| formula | symmetry | case | observed | method | remark | result |
|---|---|---|---|---|---|---|
| monoclinic ordered GeS0.25Te0.25Se0.5 | Pm | - | - | rVV10 | - | shortest Te nearest-neighbour distance 2.782 angstrom; distance from tellurium to the furthest atom in its first coordination sphere 2.863 angstrom |
| NbMoN2 | P-6m2 | - | - | DFT (PBE) | - | lowest Γ-point phonon frequency excluding acoustic modes (imaginary reported as negative) 136.5 cm^-1 |
| MnFe2Ni3 | P4/mmm | -1% biaxial strain in the (001) plane | - | DFT (PBEsol) | - | (001) out-of-plane strain 0.967 % |
| anatase HfO2 | I41/amd | - | HfO2 (monoclinic, P21/c): highest zone-centre phonon = 774 cm⁻¹ (highest Raman-active mode, Raman spectroscopy) | MACE-MPA-0+D3(BJ) (machine-learned potential) | without LO-TO splitting | maximum zone-center phonon frequency (no LO-TO splitting) 581 cm^-1 |